First-principles data

solution-phase oxidation of the Ge-Ge linkage of Ge(GeH3)2(OH)-GeH3 (a molecular cluster representing germanium) by CH3C(O)OOH together with HF in water, 3 further explicit waters, etchant at 1 mol/L, its parts already together, multistep oxidation
functional: PBE0-D3(BJ)/SMD//B3LYP-D4
remark: this method missed its lab check; ωB97M-V's barriers for Ge and SiGe are far above those from measured etch rates
largest free energy barrier at 25 °C measured from the reactants or any preceding minimum: 90.2 kJ/mol
per-bond log10 TST rate (rate in s⁻¹) for 1 M preassociated etchant at T = 25 °C: -3.0

Si–Si bond breaking by HF attack on Si(OH)3-SiF3 in water (cluster model for Si), 3 further explicit waters, etchant at 1 mol/L, associative path
functional: ωB97M-V/SMD//B3LYP-D4
remark: this method missed its lab check
largest free energy barrier at 25 °C measured from the reactants or any preceding minimum: 33.7 kJ/mol
base-10 logarithm of the per-bond Eyring rate in s⁻¹ at 25 °C and an etchant concentration of 1 mol L⁻¹: 6.9
log_10 of the per-bond second-order Eyring rate constant (M⁻¹ s⁻¹) at 25 °C in the dilute limit: 6.9

bond-breaking attack by aqueous HF, with H3O⁺ present, on the Zr–O bond of the Zr-silicate model cluster Zr(OH)3–OSi(OH)3, 3 further explicit waters, etchant at 1 mol/L, its parts already together, a path on which the metal first binds the new group
functional: PBE0-D3(BJ)/SMD//B3LYP-D4
remark: this method missed its lab check; the metal has fewer neighbors than in many solids, so may react far more easily than its film; the metal may hold too few waters; ωB97M-V's barriers on metals are below measured ones; forms with a further bridge, which can be much lower, were left out
largest free energy barrier at 25 °C measured from the reactants or any preceding minimum: 59.1 kJ/mol
per-bond log10 TST rate (rate in s⁻¹) for 1 M preassociated etchant at T = 25 °C: 2.4

the aqueous cleavage of the Si-Si bond of SiHF2-SiH3 (a cluster model of silicon) by HF2⁻ with NH4⁺, 3 further explicit waters, etchant at 1 mol/L, its parts already together, associative path
functional: r2SCAN-D4/SMD//B3LYP-D4
remark: this method missed its lab check
largest free energy barrier at 25 °C measured from the reactants or any preceding minimum: 61.9 kJ/mol
per-bond log10 TST rate (rate in s⁻¹) for 1 M preassociated etchant at T = 25 °C: 2.0

wet-chemical scission of the titanium silicate model compound SiF3–OTi(OH)3 at its Si–O linkage by F⁻ in aqueous medium, 3 further explicit waters, etchant at 1 mol/L, associative path
functional: LC-ωPBE-D3(BJ)/SMD//B3LYP-D4
remark: this method missed its lab check; the metal has fewer neighbors than in many solids, so may react far more easily than its film; the metal may hold too few waters; forms with a further bridge, which can be much lower, were left out
largest free energy barrier at 25 °C measured from the reactants or any preceding minimum: 48.3 kJ/mol
base-10 logarithm of the per-bond Eyring rate in s⁻¹ at 25 °C and an etchant concentration of 1 mol L⁻¹: 4.3

aqueous Si–O hydrolysis (cluster: Si(OH)3-OSi(OH)2F, model for: SiO2, reagent: H2O, assisting species: H3PO4), 3 further explicit waters, etchant at 1 mol/L, an alternative to the lowest path found, associative path
functional: PBE0-D3(BJ)/SMD//B3LYP-D4
remark: this method missed its lab check
largest free energy barrier at 25 °C measured from the reactants or any preceding minimum: 72.9 kJ/mol

H3PO4 attack on a Ge(OH)3-OGe(OH)3 cluster representing GeO2 with Ge–O bond rupture in aqueous medium, 2 further explicit waters, etchant at 1 mol/L, an alternative to the lowest path found, associative path
functional: ωB97M-V/C-PCM//B3LYP-D4
remark: this method missed its lab check
largest free energy barrier at 25 °C measured from the reactants or any preceding minimum: 46.9 kJ/mol

HF attack on a WO2(OH)-OWO2OH cluster representing WO3 with W–O bond rupture in aqueous medium, 1 further explicit water, etchant at 1 mol/L, a path on which the metal first binds the new group
functional: LC-ωPBE-D3(BJ)/SMD//B3LYP-D4
remark: this method missed its lab check; the vibrations don't confirm a saddle; the metal has fewer neighbors than in many solids, so may react far more easily than its film; the metal may hold too few waters; ωB97M-V's barriers on metals are below measured ones; forms with a further bridge, which can be much lower, were left out
largest free energy barrier at 25 °C measured from the reactants or any preceding minimum: 51.7 kJ/mol
base-10 logarithm of the per-bond Eyring rate in s⁻¹ at 25 °C and an etchant concentration of 1 mol L⁻¹: 3.7

hydrolytic cleavage of the germanium–silicon bond of the SiGe model compound GeH(SiH3)(OH)-SiH3 by H3O⁺ in aqueous acid, 3 further explicit waters, etchant at 1 mol/L, an alternative to the lowest path found, dissociative path
functional: PBE0-D3(BJ)/SMD//B3LYP-D4
remark: this method missed its lab check; rough, as a constrained structure stands in for a saddle; probably too high, as the hydronium must stay beside the bond; ωB97M-V's barriers for Ge and SiGe are far above those from measured etch rates
largest free energy barrier at 25 °C measured from the reactants or any preceding minimum: 191.0 kJ/mol

hydrolytic cleavage of the silicon–oxygen bond of the SiO2 model compound Si(OSiH3)2(OH)-OH by H3O⁺ in aqueous acid, 3 further explicit waters, etchant at 1 mol/L, associative path
functional: LC-ωPBE-D3(BJ)/SMD//B3LYP-D4
remark: this method missed its lab check; probably too high, as the hydronium must stay beside the bond
largest free energy barrier at 25 °C measured from the reactants or any preceding minimum: 72.5 kJ/mol
base-10 logarithm of the per-bond Eyring rate in s⁻¹ at 25 °C and an etchant concentration of 1 mol L⁻¹: 0.1

H3PO4 attack on a Si(OH)3-OSiH3 cluster representing SiO2 with Si–O bond rupture in aqueous medium, 1 further explicit water, etchant at 1 mol/L, associative path
functional: ωB97M-V/SMD//B3LYP-D4
remark: this method missed its lab check
largest free energy barrier at 25 °C measured from the reactants or any preceding minimum: 76.8 kJ/mol
base-10 logarithm of the per-bond Eyring rate in s⁻¹ at 25 °C and an etchant concentration of 1 mol L⁻¹: -0.7
log_10 of the per-bond second-order Eyring rate constant (M⁻¹ s⁻¹) at 25 °C in the dilute limit: -0.7

Si nitride Si-N bond cleavage by H2PO4⁻ (Si(OH)2F-NHSiH3 cluster, aqueous phase), 3 further explicit waters, etchant at 1 mol/L, associative path
functional: LC-ωPBE-D3(BJ)/SMD//B3LYP-D4
remark: this method missed its lab check; ωB97M-V's Si-N barriers are far below those from measured etch rates
largest free energy barrier at 25 °C measured from the reactants or any preceding minimum: 30.9 kJ/mol
base-10 logarithm of the per-bond Eyring rate in s⁻¹ at 25 °C and an etchant concentration of 1 mol L⁻¹: 7.4

F⁻-mediated scission of the Si-Si σ bond in SiH3-SiH3 in water (cluster model of silicon), no further explicit waters, etchant at 1 mol/L, associative path
functional: PBE0-D3(BJ)/SMD//B3LYP-D4
remark: this method missed its lab check; rough, as its top isn't a saddle; with so few waters the barrier may be far off
largest free energy barrier at 25 °C measured from the reactants or any preceding minimum: 45.5 kJ/mol
base-10 logarithm of the per-bond Eyring rate in s⁻¹ at 25 °C and an etchant concentration of 1 mol L⁻¹: 4.8

reaction in which HF2⁻ cleaves the W–N bond of WO2(OH)-NHWO2OH, a model fragment of an oxidised tungsten nitride surface, in an aqueous medium, 3 further explicit waters, etchant at 1 mol/L, an alternative to the lowest path found, a path on which the metal first binds the new group
functional: PBE0-D3(BJ)/SMD//B3LYP-D4
remark: this method missed its lab check; the metal has fewer neighbors than in many solids, so may react far more easily than its film; the metal may hold too few waters; ωB97M-V's barriers on metals are below measured ones; forms with a further bridge, which can be much lower, were left out
largest free energy barrier at 25 °C measured from the reactants or any preceding minimum: 26.5 kJ/mol

aqueous-phase rupture of the Ge–O linkage in Ge(OH)F2-OSiH3, a cluster mimicking the oxide on SiGe, by HF in the presence of H3O⁺, 3 further explicit waters, etchant at 1 mol/L, its parts already together, associative path
functional: r2SCAN-D4/SMD//B3LYP-D4
remark: this method missed its lab check
largest free energy barrier at 25 °C measured from the reactants or any preceding minimum: 43.3 kJ/mol
per-bond log10 TST rate (rate in s⁻¹) for 1 M preassociated etchant at T = 25 °C: 5.2

the aqueous cleavage of the Si-B bond of SiF3-BH3⁻ (a cluster model of boron-doped silicon) by HF2⁻, 3 further explicit waters, etchant at 1 mol/L, associative path
functional: LC-ωPBE-D3(BJ)/SMD//B3LYP-D4
remark: this method missed its lab check; continuum solvation is poor at so high a charge
largest free energy barrier at 25 °C measured from the reactants or any preceding minimum: 109.3 kJ/mol
base-10 logarithm of the per-bond Eyring rate in s⁻¹ at 25 °C and an etchant concentration of 1 mol L⁻¹: -6.4